Computed values

With r2SCAN+U, we obtain for SrMnO2I [Cmcm] a shear modulus G of 25 GPa and a Young's modulus E of 64 GPa.
With r2SCAN+rVV10, we obtain for zinc-blende magnesium oxide a shear modulus G of 50 GPa and a Young's modulus E of 133 GPa. Experiment gives MgO (Fm-3m) a shear modulus of 131 GPa and a Young's modulus of 310 GPa (ceramic, typical value).
With r²SCAN, we obtain for TaMo2C2 [R-3m] a shear modulus G of 115 GPa and a Young's modulus E of 305 GPa.
Calculations on GdRh2 [Fd-3m] with r²SCAN yield a shear modulus G of 62 GPa and a Young's modulus E of 165 GPa.
With r²SCAN, we obtain for KAu3Cd2 [Cmcm] a shear modulus G of 14 GPa and a Young's modulus E of 38 GPa.
With r²SCAN, we obtain for infinite-layer CaCuO2 a shear modulus G of 75 GPa and a Young's modulus E of 190 GPa.
With r²SCAN, we obtain for Hf3Co4Si4 [Immm] a shear modulus G of 123 GPa and a Young's modulus E of 304 GPa.
With r²SCAN, we obtain for CaCu2O2 [I41/amd] a shear modulus G of 31 GPa and a Young's modulus E of 83 GPa.
Calculations on Bi4As2Se3 [P-3m1] with r²SCAN yield a shear modulus G of 16 GPa and a Young's modulus E of 42 GPa.
Calculations on Fe5Ir7 [Cmmm] with r²SCAN yield a shear modulus G of 135 GPa and a Young's modulus E of 345 GPa.
Calculations on CaAlSiH [P3m1] with r2SCAN+rVV10 yield a shear modulus G of 44 GPa and a Young's modulus E of 105 GPa.
Calculations on AuAsS [Pca2_1] with r2SCAN+D4 yield a shear modulus G of 20 GPa and a Young's modulus E of 53 GPa.